1. Y$_{2}$FeIr$_{4}$P$_{3}$ in C222, no. 21, Ru$_{\mathrm{Ir}}$ defect (site 2 of 3), site fraction 1/12: DFT (r2SCAN) density of states within about 0.4 eV of the Fermi level 0.300 states/eV per atom, spin polarisation near the Fermi level -5.89 %, net spin moment of the cell 7.621 μB, largest spin moment on one atom 2.753 μB
2. Mg2AgGa8 in Cmmm, Ge substituting for Ga (site 3 of 3), 1 in 24: DFT (r2SCAN) lattice constant a 5.790 Å, lattice constant b 5.815 Å, lattice constant c 11.98 Å, mean distance from the doped site to its 10 nearest neighbours 2.872 Å, change in volume per atom 0.397 %
3. TaRhAl$_{2}$ in P4/mmm, no. 123, Ti$_{\mathrm{Ta}}$ defect, site fraction 1/8: DFT (PBEsol) density of states within about 0.4 eV of the Fermi level 0.335 states/eV per atom
4. Ir$_{2}$Rh$_{3}$(010) in P2$_{1}$/m, no. 11, 3.8 Å thin film: r²SCAN+SOC (remark: doubtful: it includes the strain energy of another functional's geometry) surface energy 2.8 J/m2
5. CuAuBi$_{2}$Te$_{6}$ in Cm, no. 8: PET-OMAD-S+D3(BJ) (machine-learned potential) highest zone-centre vibration of the computed cell 197.7 cm⁻¹, energy of mixing from CuBiTe3 and AuBiTe3 in the Cmc21 structure 0.294 meV/atom
6. In2AlSb3 in Cmc21, (010) surface, 9.1 Å film: DFT (r2SCAN) (remark: doubtful: it includes the strain energy of another functional's geometry) surface energy 0.3 J/m2
7. LaPt2Ga in Pnma, Al substituting for Pt (5-fold site), 1 in 16: DFT (r2SCAN) density of states within about 0.4 eV of the Fermi level 0.518 states/eV per atom
8. MgAuAg$_{3}$(110) in Cmcm, no. 63, 7.9 Å thin film: r²SCAN+SOC density of states within about 0.2 eV of the Fermi level 0.295 states/eV per atom
9. Cr3Ru in P4/mmm: r²SCAN+rVV10 (remark: doubtful: it includes the strain energy of another functional's geometry) formation energy 0.1 eV/atom
10. Ga2SeTe2 in Cc, Cl substituting for Se, 1 in 6: DFT (r2SCAN) substitution energy 0.2 eV
11. Zr4InC2Se in P-6m2, neutral In-on-Se antisite, 32-atom cell: HSEsol density of states within about 0.4 eV of the Fermi level 0.227 states/eV per atom
12. RhGa3 in P42/mnm, (100) surface, 16.2 Å film: r²SCAN+SOC density of states within about 0.2 eV of the Fermi level 0.307 states/eV per atom
13. Cd2ZnSeTe2 in Cmc21, (100) surface, 6.6 Å film: rMS-RPBEl (remark: doubtful: it includes the strain energy of another functional's geometry) surface energy 0.2 J/m2
14. MgY2Ni in P4/mmm, Al substituting for Ni, 12.5% Al: DFT (PBEsol) density of states within about 0.4 eV of the Fermi level 0.788 states/eV per atom
15. CsRbHg$_{3}$Sn$_{2}$S$_{8}$ in P1, no. 1: optB88-vdW mean electron effective mass 0.28 m_e
16. InAlPSb in P1, no. 1, v$_{\mathrm{In}}^{0}$ defect (site 2 of 4), 32-atom host supercell: DFT (r2SCAN) (remark: doubtful: the moment doesn't fit the electron count, so bands are partly filled on this k-mesh) net spin moment of the cell 1.899 μB, largest spin moment on one atom 0.313 μB
17. FeCo$_{2}$Ge$_{2}$ in Pmma, no. 51: OFR2 net magnetic moment 0.6 μB/atom
18. ScIn$_{4}$GaN$_{6}$ in Cm, no. 8: hybrid DFT (HSE06) calculated widest gap near the Fermi level 1.594 eV, calculated gap between filled and empty levels 1.594 eV
19. Hf$_{5}$Pt$_{3}$ in I4/mcm, no. 140, v$_{\mathrm{Pt}}^{0}$ defect (8-fold site), 32-atom host supercell: DFT (r2SCAN) mean outward shift of the defect site's first shell of neighbours 0.005 Å, largest shift of a host atom 0.115 Å
20. VNiGe(010) in P2$_{1}$/m, no. 11, 6.1 Å thin film: DFT (r2SCAN) calculated band gap 0.0 eV
21. La$_{3}$InO$_{6}$ in Cmc2$_{1}$, no. 36, As$_{\mathrm{O}}$ defect (site 4 of 4), site fraction 1/24: DFT (PBEsol) substitution energy 5.7 eV
22. Ti4NbGa3 in I4/mcm, (101) surface, 9.0 Å film: DFT (PBEsol) mean distance to the nearest neighbour 2.613 Å, distance between the film's outermost nuclei 7.617 Å, shortest distance between two atoms 2.494 Å
23. Ti$_{5}$Zn$_{2}$Al in I4/mmm, no. 139, vanadium at the Ti position (next to 4 Al and 8 Ti), site fraction 1/20: BEEF-vdW substitution energy 0.3 eV
24. PuCoC$_{2}$(010) in Amm2, no. 38, 6.7 Å thin film: rVV10 (remark: doubtful) density of states within about 0.2 eV of the Fermi level 1.466 states/eV per atom, spin polarisation near the Fermi level 89.68 %, largest spin moment on one atom 4.787 μB
25. MgHfAs$_{2}$(10$\bar{1}$0) in R$\bar{3}$m, no. 166, 6.6 Å thin film: DFT (PBEsol) density of states within about 0.2 eV of the Fermi level 0.408 states/eV per atom
26. CsMg$_{2}$Cd$_{2}$As$_{3}$ in Pmmm, no. 47, Cd$_{\mathrm{As}}^{0}$ defect (8-fold site), 32-atom cell, μ$_{i}$ = μ$_{i}$(pure element): hybrid DFT (HSE06) (remark: doubtful: it includes the strain energy of another functional's geometry) formation energy 2.8 eV
27. La$_{3}$NiSi$_{3}$(010) in Imm2, no. 44, 10.8 Å thin film: hybrid DFT (HSE06) calculated band gap 0.0 eV
28. InAl$_{2}$B$_{3}$N$_{6}$ in Cm, no. 8, B$_{\mathrm{i}}^{0}$ defect, 36-atom host supercell: MGGAC net spin moment of the cell 0.992 μB, largest spin moment on one atom 0.269 μB
29. TlSe-type InGaTe$_{2}$, Ni$_{\mathrm{Ga}}$ defect, site fraction 1/8: DFT-LDA (remark: doubtful: the moment doesn't fit the electron count, so bands are partly filled on this k-mesh) net spin moment of the cell 1.865 μB, largest spin moment on one atom 0.830 μB
30. Mn$_{2}$Fe$_{2}$PdNi$_{3}$(110) in P4/mmm, no. 123, 3.7 Å thin film: DFT (PBEsol) net magnetic moment 2.0 μB/atom
31. FeSn2 in Fmmm, Ca substituting for Sn (site 1 of 2), 1 in 24: DFT (PBEsol) density of states within about 0.4 eV of the Fermi level 0.584 states/eV per atom, spin polarisation near the Fermi level 0.15 %, net spin moment of the cell 0.485 μB, largest spin moment on one atom 1.796 μB
32. Ca$_{3}$AuAl$_{3}$Ge$_{2}$ in P31m, no. 157, v$_{\mathrm{Al}}^{0}$ defect, 27-atom host supercell: DFT-LDA density of states within about 0.4 eV of the Fermi level 0.283 states/eV per atom